{"compound": "intermetallic PdPtAuZn", "space_group": "I4/mmm, tetragonal", "method": "LDA", "remark": "doubtful: it includes the strain energy of another functional's geometry", "formation energy referenced to the P4/mmm phases of Pd2AuZn and Pt2AuZn [meV/atom]": -4.914}
{"compound": "intermetallic PdPt3Au2Zn2", "space_group": "I4mm, tetragonal", "method": "r²SCAN+SOC", "remark": "doubtful: it includes the strain energy of another functional's geometry", "formation energy referenced to the P4/mmm phases of Pd2AuZn and Pt2AuZn [meV/atom]": -0.159}